Calculated properties

With rev-vdW-DF2//r²SCAN+rVV10, we obtain for the ligand transfer F* + GaCl3 → Cl* + GaFCl2, which hands Cl to a top Ga atom (originally bonded to 3 F and 2 O) on fluorinated β-Ga2O3(010), θ(F) = 11.6 nm⁻² (1.37 nm² slab cell) (remark: not checked against measurements; the surface is metastable, as it has a lower form) an energy of the deepest minimum found relative to the separated reactants of -1.70 eV.